Simulation summary

Silicon on the boron site complexed with the nitrogen vacancy in BN (boron nitride) in F$\bar{4}$3m (net charge +1, electron spin 1/2, roughly Cs local symmetry) was studied in DD-PBE0 on HSE06 geometries, where its summed spin population Σρ(B) equals 0.64 electrons, its summed spin population Σρ(N) equals 0.20 electrons and its summed spin population Σρ(Si) equals 0.16 electrons.